HfO2(001) (monoclinic, aminated, 3.8 bridging NH2 + 3.8 bridging OH per nm²), surface Hf atom (bonded to 6 O and N; 1.6 Å below the surface's top heavy atom; one of 4 alike) by r²SCAN+rVV10 (remark: the surface is metastable, as it has a lower form) -> min. Hf-O bond distance 2.02 angstrom, longest Hf–O bond 2.27 angstrom, Hf-N bond distance 2.30 angstrom